Compound, Symmetry, Case, Method, "Relative permittivity εr (static, AMSET input)", Polar phonon effective energy ħω_eff [meV]
Ag2GaBS4, I-4, -, phonons at Γ and the response to a field (r²SCAN), 9.4, 35
CsKAg2Te2, P-3m1, "temperature: 300, bands: hse06, carriers: holes, doping: 19", phonons at Γ and the response to a field (r²SCAN+rVV10), 9.2, 15
MgIn2N2, R-3m, -, phonons at Γ and the response to a field (r²SCAN), 20.3, 62
Ag2CdSiSe4, I-42m, -, phonons at Γ and the response to a field (r²SCAN), 10.3, 21
ordered ZnTe0.5S0.5, I-42d, "temperature: 300, bands: hse06, carriers: electrons, doping: 19", phonons at Γ and the response to a field (r²SCAN), 10.0, 33
NaGaS2, I-42d, -, phonons at Γ and the response to a field (r²SCAN), 7.9, 37
MgSnP2, I-42d, -, phonons at Γ and the response to a field (r²SCAN+rVV10), 10.6, 44
Ba3Co(CN)3, P6_3/m, -, phonons at Γ and the response to a field (r²SCAN), 13.9, 31
MgZn2Te3, Imm2, -, phonons at Γ and the response to a field (r²SCAN+rVV10), 9.2, 28
Ba3AsP2, P-62m, -, phonons at Γ and the response to a field (r²SCAN+rVV10), 13.7, 23
Ag2HgSiSe4, I-42m, -, phonons at Γ and the response to a field (r²SCAN), 15.8, 11
rhombohedral ZnIn2S4, -, -, phonons at Γ and the response to a field (r²SCAN+rVV10), 11.9, 32